First-principles data

rhombohedral GeSb2S2Te2 (R3m, #160), 2D sheet, layer number N = 1
functional: rVV10
remark: doubtful
ionization potential: 6.36 eV

2H-Ag, (0001)-oriented surface, d_slab = 11.8 Å
functional: DFT (PBEsol)
D(E) averaged from about 0.2 eV below to about 0.2 eV above E_F: 0.295 states/eV per atom

orthorhombic AuCuSn8 (C222, #21), (010)-oriented surface, d_slab = 17.4 Å
functional: DFT (PBEsol)
remark: doubtful
D(E) averaged from about 0.2 eV below to about 0.2 eV above E_F: 0.496 states/eV per atom

C16 Zr2Ni (I4/mcm, #140)
functional: DFT (LDA)
D(E) averaged from about 0.2 eV below to about 0.2 eV above E_F: 1.061 states/eV per atom

Mg3ZnO4 (Cmmm), under -1% of biaxial strain in the (001) plane ({110} on the underlying cubic axes)
functional: DFT (PBE)
calculated largest gap near E_F: 3.513 eV
calculated HOMO-LUMO gap: 3.513 eV

Cd4STeSe2 (Pm)
functional: PBE0
calculated E_g: 2.12 eV

rhombohedral MgAl2O4 (R3m, #160)
functional: HSE06@PBE
calculated largest gap near E_F: 6.433 eV
calculated HOMO-LUMO gap: 6.433 eV

orthorhombic CoNi3Si8 (Pmmm, #47)
functional: AM05
D(E) averaged from about 0.4 eV below to about 0.4 eV above E_F: 0.184 states/eV per atom

tetragonal TiTaO4 (P4/mmm, #123)
functional: DFT (PBEsol)
magnetization M: 0.16 Bohr magnetons per atom

galena (PbS), (110)-oriented surface, d_slab = 4.2 Å
functional: DFT (PBEsol)
⟨d_NN⟩: 2.699 angstrom
slab thickness between the outermost nuclei: 2.019 angstrom
minimum nearest-neighbour distance: 2.699 angstrom

orthorhombic CsSrBr3 (Pnma, #62), (001)-oriented surface, d_slab = 8.1 Å
functional: revPBE+D3(BJ)
ionization potential: 6.26 eV

tetragonal KCuO (I4/mmm, #139), neutral interstitial Cu, 36-atom supercell, elemental reference states
functional: PW91
remark: doubtful: it includes the strain energy of another functional's geometry
formation energy: 2.19 eV

L10 PtZn (P4/mmm), (110) surface, 8.1 Å film
functional: MACE-MPA-0 (machine-learned potential)
E_surf: 1.45 J/m2

monoclinic Na2LiRh3O6 (C2/m, #12), F-for-O substitution (site 2 of 2), 1-in-18 replacement
functional: DFT (PBE)
M_tot per cell: 1 μB
maximum site-projected spin moment: 0.368 μB

trigonal SnSi5C6 (P3m1, #156)
functional: SCAN
calculated largest gap near E_F: 1.085 eV
calculated HOMO-LUMO gap: 1.085 eV

hexagonal GaP, (11-20)-oriented surface, d_slab = 3.8 Å
functional: HSE06@PBE
ionization potential: 6.29 eV
measured: GaP (F-43m): ionisation energy 6.05 eV

orthorhombic SnSi5 (Imm2, #44)
functional: hybrid DFT (HSE06)
calculated smallest direct gap: 1.145 eV

L21 Co2FeAl, (110)-oriented surface, d_slab = 4.0 Å
functional: DFT (PBE)
magnetization M: 1.23 Bohr magnetons per atom

SnGe4 (Cm), As substituting for Sn (site 2 of 2), 1 in 6
functional: DFT (r2SCAN)
remark: doubtful: it includes the strain energy of another functional's geometry
substitution energy: 0.33 eV

α-Zr, (10-10)-oriented surface, d_slab = 11.0 Å
functional: DFT (r2SCAN)
electron work function: 3.83 eV
measured: Zr (P63/mmc): work function 4 eV

TaVSn2S8, sheet
functional: DFT (PBE)
D(E) averaged from about 0.4 eV below to about 0.4 eV above E_F: 0.327 states/eV per atom
spin polarization near the Fermi level: 54.13 %
maximum site-projected spin moment: 1.236 μB

orthorhombic WMo (Cmmm, #65), (010)-oriented surface, d_slab = 6.7 Å
functional: DFT (r2SCAN)
E_surf: 3.36 J/m2

rhombohedral TaSiC2 (R3m, #160), neutral missing Ta atom, simulation box of 28 atoms
functional: DFT (r2SCAN)
D(E) averaged from about 0.4 eV below to about 0.4 eV above E_F: 0.235 states/eV per atom

cubic AlF3, neutral interstitial F, 32-atom supercell, F-rich conditions
functional: DFT (PBEsol)
formation energy: 1.62 eV

hexagonal close-packed Ti, (0001)-oriented surface, d_slab = 9.3 Å
functional: PW91
D(E) averaged from about 0.2 eV below to about 0.2 eV above E_F: 1.739 states/eV per atom

TiSnSSe3 (Pm), sheet, 2 layers
functional: DFT (LDA)
cleaving energy: 0.30 J/m2

monoclinic Pd5Cu2 (C2/m, #12), (100)-oriented surface, d_slab = 5.5 Å
functional: DFT (PBE)
D(E) averaged from about 0.2 eV below to about 0.2 eV above E_F: 1.438 states/eV per atom

trigonal AgCoNiAl3 (P3m1, #156), (11-20)-oriented surface, d_slab = 4.2 Å
functional: DFT (r2SCAN)
D(E) averaged from about 0.2 eV below to about 0.2 eV above E_F: 0.794 states/eV per atom

L12 Au3Ag (Pm-3m, #221), neutral Au on the Ag site, 32-atom supercell, Ag-rich conditions
functional: DFT (PBEsol)
formation energy: 0.25 eV

cubic Mg2AuCd (Fm-3m, #225)
functional: DFT (PBEsol)
formation energy per atom: -0.36 eV atom⁻¹

rhombohedral InAlPSb (R3m, #160), neutral missing P atom, simulation box of 28 atoms
functional: WC
remark: doubtful
M_tot per cell: 0.228 μB
maximum site-projected spin moment: 0.029 μB

MgPb (Pmma), (001) surface, 10.7 Å film
functional: DFT (LDA)
D(E) averaged from about 0.2 eV below to about 0.2 eV above E_F: 0.411 states/eV per atom